Calculated properties

dissociative electron attachment to gas-phase MoClBr2 yielding MoBr2⁻ + Cl was studied in PBE0-D3(BJ)//ωB97X-D3(BJ) (remark: not checked against measurements), where its thermochemical threshold at 0 K equals 1.33 eV.
the gas-phase dissociative electron attachment e⁻ + nPrOH → CH3CH2CH2O + H⁻ (parent molecule: 1-propanol) was studied in PBE0-D3(BJ)//ωB97X-D3(BJ) (remark: not checked against measurements), where its thermochemical threshold at 0 K equals 3.59 eV.
Within B2GP-PLYP-D3(BJ)//ωB97X-D3(BJ), F⁻ production by DEA to gas-phase PF4 with PF3 as the neutral fragment (remark: not checked against measurements) is found to have a thermochemical threshold at 0 K of -1.00 eV.
Within ωB97M-V//ωB97X-D3(BJ), the gas-phase dissociative electron attachment e⁻ + EtPO3H2 → CH3CH2PO2OH + H⁻ (parent molecule: ethylphosphonic acid) (remark: not checked against measurements) is found to have a thermochemical threshold at 0 K of 4.09 eV.
the gas-phase dissociative ionization e⁻ + Mo(MeCp) → Mo⁺ + MeCp + 2 e⁻ was studied in B2GP-PLYP-D3(BJ)//ωB97X-D3(BJ) (remark: not checked against measurements), where its thermochemical threshold at 0 K equals 9.34 eV.
Within B2GP-PLYP-D3(BJ)//ωB97X-D3(BJ), the gas-phase dissociative electron attachment e⁻ + HtBu-amd → (CH3)3CNHC(CH2)NC(CH3)3⁻ + H (parent molecule: N,N'-di-tert-butylacetamidine) (remark: not checked against measurements) is found to have a thermochemical threshold at 0 K of 2.66 eV.
the gas-phase dissociative electron attachment e⁻ + SnCl4 → SnCl3⁻ + Cl was studied in CCSD(T)//ωB97X-D3(BJ) (remark: not checked against measurements), where its thermochemical threshold at 0 K equals -0.54 eV.
Within r2SCAN-D4//ωB97X-D3(BJ), the gas-phase ion-pair formation e⁻ + SiF3Br → SiF3⁺ + Br⁻ + e⁻ (remark: not checked against measurements) is found to have a thermochemical threshold at 0 K of 10.10 eV.
Within PBE0-D3(BJ)//ωB97X-D3(BJ), the gas-phase dissociative electron attachment e⁻ + Zr(GeH3)Cl3 → ZrCl3⁻ + GeH3 (remark: not checked against measurements; a ground state's spin is unsure) is found to have a thermochemical threshold at 0 K of 1.03 eV.
Within PBE0-D3(BJ)//ωB97X-D3(BJ), the gas-phase dissociative ionization e⁻ + SiCl2(PH3) → SiCl2⁺ + PH3 + 2 e⁻ (remark: not checked against measurements) is found to have a thermochemical threshold at 0 K of 9.93 eV.
the gas-phase dissociative electron attachment e⁻ + MoO(Me-amd) → MoO + Me-amd⁻ (Me-amd: N,N'-dimethylacetamidinato) was studied in B2GP-PLYP-D3(BJ)//ωB97X-D3(BJ) (remark: not checked against measurements), where its thermochemical threshold at 0 K equals 3.06 eV.
the process RuO2H2(g) + e⁻ → RuO2H⁺(g, rearranged) + H(g) + 2e⁻ was studied in CCSD(T)//ωB97X-D3(BJ) (remark: not checked against measurements; some of this molecule's thresholds have a large triples correction), where its thermochemical threshold at 0 K equals 12.21 eV.
the gas-phase ion-pair formation e⁻ + ZrF(OH) → Zr(OH)⁺ + F⁻ + e⁻ was studied in B2GP-PLYP-D3(BJ)//ωB97X-D3(BJ) (remark: not checked against measurements; a ground state's spin is unsure), where its thermochemical threshold at 0 K equals 9.45 eV.
the gas-phase dissociative electron attachment e⁻ + AlCl(NH2)2 → Al(NH2)2 + Cl⁻ was studied in r2SCAN-D4//ωB97X-D3(BJ) (remark: not checked against measurements), where its thermochemical threshold at 0 K equals 1.59 eV.
RuCl2(CO)⁻ formation through loss of neutral CO in DEA to gaseous RuCl2(CO)2 was studied in r2SCAN-D4//ωB97X-D3(BJ) (remark: not checked against measurements), where its thermochemical threshold at 0 K equals -1.22 eV.
Within r2SCAN-D4//ωB97X-D3(BJ), the gas-phase dissociative electron attachment e⁻ + Te(iPr) → Te⁻ + iPr (remark: not checked against measurements; a structure keeps a stray imaginary mode) is found to have a thermochemical threshold at 0 K of -0.02 eV.